Simulation summary

crystal & space group & system & theory & remark & defect–dislocation binding energy for q = -1, positive for attraction [eV] \\
\hline
SiC & P6$_3$mc & In substituting for Si at the 90° Si-core basal Shockley partial, 4H polytype, Burgers vector 1/3⟨1-100⟩, line along ⟨11-20⟩, glide plane (0001), core structure: glide set, with the double-period reconstruction, one defect per 12.3 Å of line & HSE06 on r2SCAN geometries & the same calculation in r2SCAN missed its lab check in Si & 1.21 \\